Calculated properties

La2Co3 (space group Cmce) (transition: Néel) was studied in r2SCAN linear response, where its mean-field T_N from linear-response exchange constants equals 1401 K, its Weiss constant θ from linear-response J_ij equals 1101 K, its magnon bandwidth from linear-response theory equals 925 meV and its spin-wave velocity v_sw from linear-response theory equals 60.4 km s⁻¹.